DFT results

[LAK] Ta2CrN3 (space group P-62m), at 12 GPa: volume per atom = 10.7 Å3/atom
[HSE] AsCaIn (space group P-62m): calculated band gap = 0.00 eV